Simulation summary

pristine GaAs(110) after adsorption of 2.2 HBr/nm², 1.35 nm^2 surface supercell / HSE06//r2SCAN+rVV10 (remark: r2SCAN+rVV10 missed its lab check on level shifts) / valence band maximum of the slab's upper half relative to vacuum: -6.00 eV / LUMO energy of the top half of the slab with respect to the vacuum level: -4.18 eV